At the r2SCAN+rVV10 on rescaled rev-vdW-DF2 geometries level, interstitial nitrogen just below the silicon-terminated (112) surface of tetragonal WSi2 (weakest-bound N at 9.7 atoms/nm² (8/cell), most stable subsurface site at depth ≤ 2.15 Å, others still adsorbed) (remark: the same calculation in rev-vdW-DF2 missed its lab check on pure metals; the layer reconstructs the surface, and other reconstructions may be lower; reference state: metastable, as a structure with one of the layer's atoms under the surface lies lower) shows an energy relative to N on the surface of 0.35 eV.
At the rev-vdW-DF2 level, subsurface interstitial N under the Mo(100) surface (the most weakly bound atom of an adsorbed layer of 10.1 N atoms/nm² (8 per cell), with the others left on the surface, most stable site 2.15 to 4.3 Å deep) (remark: this method missed its lab check on pure metals) shows an energy relative to N on the surface of 2.41 eV.